First-principles data

interstitial oxygen near the SiO2/Si(110) heterointerface, 4.8 Å inside a-SiO2 from interface 1, Si coordination number 2 (q = 0) and 2 (q = -2); HSE06 (remark: one site in one model; a metastable level; the defect moves or rebonds away from this site; its depth differs with its charge; this method missed its lab check); thermodynamic transition level ε(0/-1) relative to the Si valence band maximum 0.87 eV; E_CBM(Si) − ε(0/-1) 0.26 eV; trap energy E_T − E_V for the 0/-1 transition, with respect to the a-SiO2 valence band 4.46 eV; depth of the (0/-1) defect level below the conduction band edge of amorphous SiO2 3.01 eV
V_O near an interface of the Al-doped HfO2/SiO2/Si(001) stack, 0.5 Å into the amorphous SiO2 from interface 2, the first interface of SiO2 with HfO2; HSE06 (remark: one site in one model; one charge is only metastable; includes a wider rearrangement of the stack; this method missed its lab check); thermodynamic transition level ε(+2/0) relative to the Si valence band maximum -0.35 eV; thermodynamic transition level ε(+1/0) relative to the Si valence band maximum -1.44 eV
O vacancy with added H near the Si4O5N2/Si(001) interface, distance from interface 1 into the amorphous Si4O5N2: 1.5 Å; HSE06 (remark: one site in one model; one charge is only metastable; the passivant doesn't stay bonded at the defect; its rebonding leaves an atom further out short of a bond; this method missed its lab check); thermodynamic transition level ε(+1/0) relative to the Si valence band maximum 1.41 eV
O vacancy near the interface of Hf0.5Zr0.5O2/SiO2 on Si(001), Hf-coordinated site (CN = 3) in a-Hf0.5Zr0.5O2, d = 1.7 Å from interface 2, the first SiO2/Hf0.5Zr0.5O2 junction; r²SCAN (remark: one site in one model; a metastable level in HSE06; not converged with the cell's size; a lower structure may be missing; the same calculation in HSE06 missed its lab check); thermodynamic transition level ε(+2/+1) relative to the Si valence band maximum 0.40 eV